compound  symmetry  system  method  remark  result
monoclinic zirconium oxide  -  $\mathrm{Al_{Zr}}$–$\mathrm{Ge_{Zr}}$ complex, charge 0, spin 1/2, about C1 symmetry, nucleus: O with 4 Zr at 2.13 to 2.29 Å, 2.83 Å from the atom with the most spin  DD-PBE0 on HSE06 geometries  a lower, rearranged state exists  isotropic ¹⁷O HFCC -3.26 MHz; ¹⁷O dipolar hyperfine coupling T (A∥ = a$_{iso}$ + 2T) -2.89 MHz; quadrupolar coupling constant χ of oxygen-17 0.65 MHz; Voronoi atomic spin population ρ 0.014 electrons
rutile tin(IV) oxide  -  $\mathrm{Cr_{Sn}}$, charge 0, spin 1, about D2h symmetry, nucleus: O with 3 Sn at 2.05 to 2.07 Å, 3.8 Å from the atom with the most spin, mean of 4 alike  HSE  -  isotropic ¹⁷O HFCC -2.14 MHz; ¹⁷O dipolar hyperfine coupling T (A∥ = a$_{iso}$ + 2T) -0.34 MHz; quadrupolar coupling constant χ of oxygen-17 6.56 MHz; quadrupole asymmetry parameter 0.11; Voronoi atomic spin population ρ 0.004 electrons; s-orbital spin population in the atom's PAW sphere 0.001 electrons
α-aluminium oxide  -  $\mathrm{Se_{O}}$, charge +1, spin 1/2, about C2 symmetry, nucleus: O with 4 Al at 1.83 to 2.11 Å, 2.77 Å from the atom with the most spin, mean of 2 alike  DD-PBE0 on HSE06 geometries  this charge is never the stable one  isotropic ¹⁷O HFCC -6.11 MHz; ¹⁷O dipolar hyperfine coupling T (A∥ = a$_{iso}$ + 2T) -2.57 MHz; quadrupolar coupling constant χ of oxygen-17 2.46 MHz; Voronoi atomic spin population ρ 0.013 electrons
ordered Hf$_{0.5}$Zr$_{0.5}$O$_{2}$  Pc, No. 7  $\mathrm{Al_{Zr}}$–$\mathrm{W_{Hf}}$ complex, polar orthorhombic phase, Hf and Zr in alternate (001) planes, charge -3, spin 1, about C1 symmetry, nucleus: O with 1 Hf at 2.10 Å, 1 W at 2.11 Å and 2 Zr at 2.14 to 2.20 Å, 2.11 Å from the atom with the most spin  r²SCAN on HSE06 geometries  in a test radical the isotropic part was over 25% off the all-electron value  isotropic ¹⁷O HFCC -2.42 MHz; ¹⁷O dipolar hyperfine coupling T (A∥ = a$_{iso}$ + 2T) 2.33 MHz
HfSiO$_{4}$ (hafnium(IV) silicate)  I4$_{1}$/amd, No. 141  $\mathrm{Ti_{Hf}}$, charge +1, spin 1/2, about C1 symmetry, nucleus: O with 1 Si at 1.65 Å, 1 Ti at 2.08 Å and 1 Hf at 2.32 Å, 2.63 Å from the atom with the most spin  DD-PBE0 on HSE06 geometries  -  isotropic ¹⁷O HFCC -9.00 MHz; ¹⁷O dipolar hyperfine coupling T (A∥ = a$_{iso}$ + 2T) -4.08 MHz; quadrupolar coupling constant χ of oxygen-17 4.14 MHz; Voronoi atomic spin population ρ 0.022 electrons
alpha-quartz silicon(IV) oxide  P3$_{2}$21, No. 154  $\mathrm{K_{i}}$, charge 0, spin 1/2, about C1 symmetry, nucleus: O with 2 Si at 1.59 to 1.72 Å and 1 K at 2.46 Å, 1.72 Å from the atom with the most spin  DD-PBE0 on HSE06 geometries  this charge is never the stable one  isotropic ¹⁷O HFCC -23.2 MHz; ¹⁷O dipolar hyperfine coupling T (A∥ = a$_{iso}$ + 2T) -2.60 MHz; quadrupolar coupling constant χ of oxygen-17 -5.97 MHz; Voronoi atomic spin population ρ 0.020 electrons
baddeleyite-type hafnium dioxide  -  $\mathrm{Ca_{Hf}}$–$\mathrm{Ti_{Hf}}$ complex, charge -1, spin 1/2, about C1 symmetry, nucleus: O with 3 Hf at 2.05 to 2.13 Å, 2.73 Å from the atom with the most spin  r²SCAN on HSE06 geometries  this charge is never the stable one; in a test radical the isotropic part was over 25% off the all-electron value  isotropic ¹⁷O HFCC -5.30 MHz; ¹⁷O dipolar hyperfine coupling T (A∥ = a$_{iso}$ + 2T) -4.44 MHz
β-gallia  C2/m, No. 12  $\mathrm{Mn_{Ga}}$, charge -1, spin 5/2, on the Ga site with 6 O at a mean 2.00 Å, about Cs symmetry, nucleus: O with 2 Ga at 1.80 Å and 1 Mn at 2.06 Å, 2.06 Å from the atom with the most spin  DD-PBE0 on HSE06 geometries  -  isotropic ¹⁷O HFCC -10.5 MHz; ¹⁷O dipolar hyperfine coupling T (A∥ = a$_{iso}$ + 2T) -0.86 MHz; quadrupolar coupling constant χ of oxygen-17 5.73 MHz; Voronoi atomic spin population ρ 0.056 electrons
bixbyite indium sesquioxide  Ia$\bar{3}$, No. 206  $\mathrm{N_{O}}$–$\mathrm{Zn_{In}}$ complex, charge -1, spin 1/2, on the In site with 6 O at a mean 2.19 Å, about C1 symmetry, nucleus: O with 1 Zn at 2.07 Å and 3 In at 2.18 to 2.24 Å, 2.92 Å from the atom with the most spin  PBEsol on HSE06 geometries  -  isotropic ¹⁷O HFCC -9.43 MHz; ¹⁷O dipolar hyperfine coupling T (A∥ = a$_{iso}$ + 2T) -6.51 MHz; quadrupolar coupling constant χ of oxygen-17 1.79 MHz; Voronoi atomic spin population ρ 0.037 electrons
quartz-type germanium oxide  -  $\mathrm{Vac_{Ge}}$–$\mathrm{Vac_{O}}$ complex, charge +1, spin 1/2, about C1 symmetry, nucleus: O with 1 Ge at 1.77 Å, with the most spin  DD-PBE0 on HSE06 geometries  -  isotropic ¹⁷O HFCC -42.5 MHz; ¹⁷O dipolar hyperfine coupling T (A∥ = a$_{iso}$ + 2T) -139 MHz; quadrupolar coupling constant χ of oxygen-17 -14.8 MHz; Voronoi atomic spin population ρ 0.969 electrons
periclase (magnesium monoxide)  -  $\mathrm{Sc_{Mg}}$–$\mathrm{Sc_{Mg}}$ complex, charge 0, spin 1, about D2h symmetry, nucleus: O with 6 Mg at 2.06 to 2.11 Å, 4.77 Å from the atom with the most spin, mean of 4 alike  HSE  -  isotropic ¹⁷O HFCC -0.39 MHz; ¹⁷O dipolar hyperfine coupling T (A∥ = a$_{iso}$ + 2T) -0.07 MHz; quadrupolar coupling constant χ of oxygen-17 0.15 MHz; quadrupole asymmetry parameter 0.16; Voronoi atomic spin population ρ 0.000 electrons
hexagonal lanthanum(III) oxide  P$\bar{3}$m1, No. 164  $\mathrm{Fe_{La}}$, charge +3, spin 2, about C1 symmetry, nucleus: O with 1 Fe at 1.71 Å and 3 La at 2.63 to 2.87 Å, 1.71 Å from the atom with the most spin  HSE  this charge is never the stable one; a lower, rearranged state exists  isotropic ¹⁷O HFCC -9.38 MHz; ¹⁷O dipolar hyperfine coupling T (A∥ = a$_{iso}$ + 2T) 8.93 MHz; quadrupolar coupling constant χ of oxygen-17 -6.22 MHz; quadrupole asymmetry parameter 0.42; Voronoi atomic spin population ρ 0.130 electrons; s-orbital spin population in the atom's PAW sphere 0.005 electrons
wurtzite zinc monoxide  P6$_{3}$mc, No. 186  $\mathrm{Re_{Zn}}$, charge +2, spin 3/2, about Cs symmetry, nucleus: O with 1 Re at 1.92 Å and 3 Zn at 2.03 to 2.15 Å, 1.92 Å from the atom with the most spin  PBEsol on HSE06 geometries  another electronic state than HSE06's  isotropic ¹⁷O HFCC -1.80 MHz; ¹⁷O dipolar hyperfine coupling T (A∥ = a$_{iso}$ + 2T) -4.05 MHz; quadrupolar coupling constant χ of oxygen-17 2.66 MHz; Voronoi atomic spin population ρ 0.121 electrons
cubic yttrium(III) oxide  -  $\mathrm{Ca_{Y}}$–$\mathrm{H_{i}}$ complex, charge -1, spin 1/2, on the Y site with 6 O at a mean 2.28 Å, about C1 symmetry, nucleus: O with 4 Y at 2.24 to 2.34 Å and 1 H at 2.54 Å, 2.54 Å from the atom with the most spin, mean of 2 alike  HSE  this charge is never the stable one  isotropic ¹⁷O HFCC -11.4 MHz; ¹⁷O dipolar hyperfine coupling T (A∥ = a$_{iso}$ + 2T) -6.77 MHz; quadrupolar coupling constant χ of oxygen-17 -0.82 MHz; quadrupole asymmetry parameter 0.70; Voronoi atomic spin population ρ 0.037 electrons; s-orbital spin population in the atom's PAW sphere 0.002 electrons